{"compound": "a-InGaZnO4 at a low density of 4.75 g/cm³", "system": "In atom (neighbours O at 2.05, 2.05, 2.11, 2.17 and 2.38 Å; nearest metal In at 3.16 Å; 3.01 Å from the defect) at an O vacancy (charge +1; the missing O was bonded to 3 In; nearest metals In at 2.2 Å, In at 2.3 Å, In at 3.0 Å, Zn at 3.2 Å and In at 3.7 Å)", "method": "DFT-r2SCAN", "remark": "not checked against measurements; a learned potential made the glass; this method's Ga and In couplings were 30 to 70% too small in two measured radicals; the isotropic part lacks core polarization; this form is never the stable one in HSE06", "isotropic ¹¹⁵In hyperfine coupling [MHz]": 249, "principal ¹¹⁵In hyperfine value (smallest in size) [MHz]": 248, "principal ¹¹⁵In hyperfine value (middle in size) [MHz]": 248, "principal ¹¹⁵In hyperfine value (largest in size) [MHz]": 250}
{"compound": "amorphous In-Ga-Zn oxide (In:Ga:Zn = 10:1:1)", "system": "In atom (neighbours O at 2.10, 2.11, 2.12, 2.20, 2.30 and 2.39 Å; nearest metal In at 3.15 Å; 5.21 Å from the defect) at an O vacancy (charge +1; the missing O was bonded to 3 In; nearest metals In at 1.7 Å, In at 2.1 Å, In at 2.7 Å, In at 3.0 Å and In at 3.5 Å)", "method": "LAK on r2SCAN geometries", "remark": "not checked against measurements; a learned potential made the glass; the structure isn't a minimum in HSE06; the isotropic part lacks core polarization; this form is never the stable one in HSE06", "isotropic ¹¹⁵In hyperfine coupling [MHz]": 61.7, "principal ¹¹⁵In hyperfine value (smallest in size) [MHz]": 58.7, "principal ¹¹⁵In hyperfine value (middle in size) [MHz]": 59.3, "principal ¹¹⁵In hyperfine value (largest in size) [MHz]": 67.0}
{"compound": "amorphous In-Zn oxide (In:Zn = 1:2)", "system": "In atom (neighbours O at 2.08, 2.08, 2.13, 2.13 and 2.18 Å; nearest metal Zn at 2.98 Å; 3.24 Å from the defect) at interstitial H (charge 0; as H on metal; nearest metals Zn at 1.8 Å, Zn at 1.8 Å, Zn at 1.9 Å, Zn at 2.8 Å and In at 3.2 Å)", "method": "DFT-r2SCAN", "remark": "a learned potential made the glass; this method's Ga and In couplings were 30 to 70% too small in two measured radicals; the isotropic part lacks core polarization; this form is never the stable one in HSE06", "isotropic ¹¹⁵In hyperfine coupling [MHz]": -33.1, "principal ¹¹⁵In hyperfine value (smallest in size) [MHz]": -32.7, "principal ¹¹⁵In hyperfine value (middle in size) [MHz]": -33.1, "principal ¹¹⁵In hyperfine value (largest in size) [MHz]": -33.4}
{"compound": "amorphous In-Ga-O with In:Ga = 2:1", "system": "In atom (neighbours O at 2.12, 2.18, 2.26, 2.27, 2.31 and 2.37 Å; nearest metal In at 3.26 Å; 5.87 Å from the defect) at an O vacancy holding one H (charge 0; as H on metal; the missing O was bonded to 2 In and 1 Ga; nearest metals Ga at 1.9 Å, In at 2.2 Å, In at 2.3 Å, In at 3.4 Å and In at 3.5 Å)", "method": "DFT-r2SCAN", "remark": "not checked against measurements; a learned potential made the glass; this method's Ga and In couplings were 30 to 70% too small in two measured radicals; the isotropic part lacks core polarization; this form is never the stable one in HSE06", "isotropic ¹¹⁵In hyperfine coupling [MHz]": 50.7, "principal ¹¹⁵In hyperfine value (smallest in size) [MHz]": 49.9, "principal ¹¹⁵In hyperfine value (middle in size) [MHz]": 50.0, "principal ¹¹⁵In hyperfine value (largest in size) [MHz]": 52.1}
{"compound": "amorphous In-Ga-Zn-O (In:Ga:Zn = 1:1:2)", "system": "In atom (neighbours O at 2.09, 2.14, 2.15, 2.24 and 2.27 Å; nearest metal Zn at 2.83 Å; 2.19 Å from the defect) at an O vacancy (charge +1; the missing O was bonded to 1 In, 1 Ga and 2 Zn; nearest metals Zn at 1.8 Å, Ga at 1.9 Å, In at 2.2 Å, Zn at 2.4 Å and In at 3.4 Å)", "method": "DFT-r2SCAN", "remark": "not checked against measurements; a learned potential made the glass; it may ionize in a larger cell; this method's Ga and In couplings were 30 to 70% too small in two measured radicals; the isotropic part lacks core polarization; this form is never the stable one in HSE06", "isotropic ¹¹⁵In hyperfine coupling [MHz]": 202, "principal ¹¹⁵In hyperfine value (smallest in size) [MHz]": 183, "principal ¹¹⁵In hyperfine value (middle in size) [MHz]": 185, "principal ¹¹⁵In hyperfine value (largest in size) [MHz]": 236}
{"compound": "amorphous In-Ga-O with In:Ga = 1:5", "system": "metal with the most spin at an O vacancy (charge +1)", "method": "LAK on r2SCAN geometries", "remark": "not checked against measurements; a learned potential made the glass; the isotropic part lacks core polarization; such forms are almost never the stable ones; some sites may ionize in a larger cell", "isotropic ¹¹⁵In hyperfine coupling (mean over 4 sites where that is In) [MHz]": 2804, "isotropic ¹¹⁵In hyperfine coupling (lowest of 4 sites where that is In) [MHz]": 1850, "isotropic ¹¹⁵In hyperfine coupling (highest of 4 sites where that is In) [MHz]": 3768, "scatter (1σ) of the isotropic ¹¹⁵In hyperfine coupling (over 4 sites where that is In) [MHz]": 786}
{"compound": "amorphous In-Ga-Zn oxide (In:Ga:Zn = 2:1:2)", "system": "In atom (neighbours O at 2.16, 2.18, 2.18, 2.18 and 2.22 Å; nearest metal Zn at 3.05 Å; 1.96 Å from the defect) with the most spin in its sphere at an O vacancy (charge +1; the missing O was bonded to 2 In and 1 Zn; nearest metals In at 2.0 Å, In at 2.1 Å, Zn at 2.3 Å, Zn at 2.9 Å and Ga at 3.6 Å)", "method": "DFT-r2SCAN", "remark": "not checked against measurements; a learned potential made the glass; it may ionize in a larger cell; this method's Ga and In couplings were 30 to 70% too small in two measured radicals; the isotropic part lacks core polarization; this form is never the stable one in HSE06", "isotropic ¹¹⁵In hyperfine coupling [MHz]": 1791, "principal ¹¹⁵In hyperfine value (smallest in size) [MHz]": 1742, "principal ¹¹⁵In hyperfine value (middle in size) [MHz]": 1744, "principal ¹¹⁵In hyperfine value (largest in size) [MHz]": 1886}
{"compound": "amorphous In-Zn-O with In:Zn = 1:3", "system": "In atom (neighbours O at 2.07, 2.08, 2.15, 2.17 and 2.31 Å; nearest metal Zn at 2.92 Å; 3.84 Å from the defect) at an O vacancy (charge +1; the missing O was bonded to 2 In and 2 Zn; nearest metals In at 1.8 Å, In at 2.3 Å, Zn at 2.5 Å, Zn at 2.9 Å and Zn at 2.9 Å)", "method": "LAK on r2SCAN geometries", "remark": "not checked against measurements; a learned potential made the glass; it may ionize in a larger cell; the isotropic part lacks core polarization; this form is never the stable one in HSE06", "isotropic ¹¹⁵In hyperfine coupling [MHz]": 80.0, "principal ¹¹⁵In hyperfine value (smallest in size) [MHz]": 79.0, "principal ¹¹⁵In hyperfine value (middle in size) [MHz]": 80.0, "principal ¹¹⁵In hyperfine value (largest in size) [MHz]": 82.0}
{"compound": "amorphous In-Ga-O with In:Ga = 1:1", "system": "In atom (neighbours O at 2.11, 2.12, 2.15, 2.16, 2.21 and 2.43 Å; nearest metal Ga at 2.94 Å; 4.99 Å from the defect) at an O vacancy (charge +1; the missing O was bonded to 1 In and 2 Ga; nearest metals Ga at 1.7 Å, In at 1.9 Å, Ga at 2.6 Å, Ga at 3.3 Å and In at 3.4 Å)", "method": "LAK on r2SCAN geometries", "remark": "not checked against measurements; a learned potential made the glass; the isotropic part lacks core polarization; this form is never the stable one in HSE06", "isotropic ¹¹⁵In hyperfine coupling [MHz]": 41.6, "principal ¹¹⁵In hyperfine value (smallest in size) [MHz]": 39.5, "principal ¹¹⁵In hyperfine value (middle in size) [MHz]": 39.8, "principal ¹¹⁵In hyperfine value (largest in size) [MHz]": 45.5}
{"compound": "amorphous In-Ga-Zn-O (In:Ga:Zn = 1:1:4)", "system": "In atom (neighbours O at 2.11, 2.18, 2.21, 2.21, 2.22 and 2.53 Å; nearest metal Zn at 2.91 Å; 3.64 Å from the defect) at an O vacancy holding one H (charge 0; as H on metal; the missing O was bonded to 2 In and 2 Zn; nearest metals In at 1.9 Å, In at 2.2 Å, Zn at 2.3 Å, Zn at 2.5 Å and In at 3.5 Å)", "method": "LAK on r2SCAN geometries", "remark": "not checked against measurements; a learned potential made the glass; it may ionize in a larger cell; the isotropic part lacks core polarization; this form is never the stable one in HSE06", "isotropic ¹¹⁵In hyperfine coupling [MHz]": 33.3, "principal ¹¹⁵In hyperfine value (smallest in size) [MHz]": 31.9, "principal ¹¹⁵In hyperfine value (middle in size) [MHz]": 32.3, "principal ¹¹⁵In hyperfine value (largest in size) [MHz]": 35.7}
{"compound": "amorphous-phase In2O3", "system": "In atom (neighbours O at 2.01, 2.07, 2.09, 2.13 and 2.61 Å; nearest metal In at 3.33 Å; 2.3 Å from the defect) at an O vacancy (charge +1; the missing O was bonded to 4 In; nearest metals In at 1.9 Å, In at 2.2 Å, In at 2.3 Å, In at 2.6 Å and In at 3.6 Å)", "method": "LAK on r2SCAN geometries", "remark": "not checked against measurements; a learned potential made the glass; it may ionize in a larger cell; the isotropic part lacks core polarization; this form is never the stable one in HSE06", "isotropic ¹¹⁵In hyperfine coupling [MHz]": 90.0, "principal ¹¹⁵In hyperfine value (smallest in size) [MHz]": 82.0, "principal ¹¹⁵In hyperfine value (middle in size) [MHz]": 84.0, "principal ¹¹⁵In hyperfine value (largest in size) [MHz]": 103}
{"compound": "amorphous In-Zn-O with In:Zn = 2:1", "system": "In atom (neighbours O at 2.08, 2.13, 2.13, 2.18, 2.25 and 2.49 Å; nearest metal Zn at 3.09 Å; 5.25 Å from the defect) at an O vacancy (charge +1; the missing O was bonded to 1 In and 2 Zn; nearest metals Zn at 1.8 Å, In at 2.1 Å, Zn at 2.5 Å, In at 3.5 Å and In at 3.5 Å)", "method": "DFT-r2SCAN", "remark": "not checked against measurements; a learned potential made the glass; this method's Ga and In couplings were 30 to 70% too small in two measured radicals; the isotropic part lacks core polarization; this form is never the stable one in HSE06", "isotropic ¹¹⁵In hyperfine coupling [MHz]": 36.6, "principal ¹¹⁵In hyperfine value (smallest in size) [MHz]": 35.2, "principal ¹¹⁵In hyperfine value (middle in size) [MHz]": 35.4, "principal ¹¹⁵In hyperfine value (largest in size) [MHz]": 39.1}